DFT results

Q: What does HSE06 give for F$_{O}$–La$_{Hf}$ in monoclinic HfO$_2$ (charge +1, spin 1/2, on the O site with 3 Hf at a mean 2.08 Å, about C1 symmetry, nucleus: O with 2 Hf at 2.04 to 2.11 Å, 1 O at 2.09 Å and 1 La at 2.35 Å, with the most spin)?
A: The ¹⁷O HFC principal value A$_{ii}$ (lowest in magnitude) is 22.2 MHz, the intermediate-magnitude principal value of the ¹⁷O hyperfine tensor is 23.6 MHz, the ¹⁷O principal hyperfine coupling constant (largest in magnitude) is -218 MHz and the core-polarization contribution to the ¹⁷O isotropic hyperfine coupling constant is 69.1 MHz.